Rh5Cd2B2As (P4/mbm) | DFT (LDA) | incompressibility 224 GPa
Co2ZrGe (Pnma, #62) | DFT-r2SCAN | incompressibility 149 GPa
monoclinic Cu2SiS3 | r2SCAN+rVV10 | incompressibility 93 GPa
LuPtSn (F-43m, #216) | DFT-r2SCAN | incompressibility 111 GPa
ordered Mg0.75Zn0.25Te (I-42m, #121) | DFT-r2SCAN | incompressibility 40 GPa
Mg9Te2Se5S2 (Pmn21, #31) | r2SCAN+rVV10 | incompressibility 49 GPa
Ti4VN5 (C2/m, #12) | DFT-r2SCAN | incompressibility 285 GPa
PbMnTeO6 (P312, #149) | r2SCAN+U | incompressibility 111 GPa